DFT results

## amorphous SiO2 with a surface OH density of 4.1 nm⁻², surface O atom (bonded to Si, and to Mo of the adsorbate; 0.5 Å below the adsorbate-free surface's top heavy atom; one of 2 alike) beside the adsorbed product of the step O-H* + O-MoOCl3* → (O)2MoOCl2* + HCl (earlier: MoOCl4 binds at O-H and loses Cl as HCl), coverage 0.69 per nm²
r²SCAN ΔSCF on r²SCAN+rVV10 geometries results
remark: its lab check passed, but had no case like this; one small patch, and a learned potential made the glass; the surface is metastable, as it has a lower form; the product may have lower forms
core-level O 1s binding energy (from the vacuum level of the adsorbate-free surface, calibrated to one measured line): 537.77 eV
core-level O 1s binding-energy shift (relative to the substrate's own line): -0.43 eV
initial-state part of the O 1s shift (relative to the substrate's own line): 0.52 eV
final-state (screening) part of the O 1s shift (relative to the substrate's own line): -0.95 eV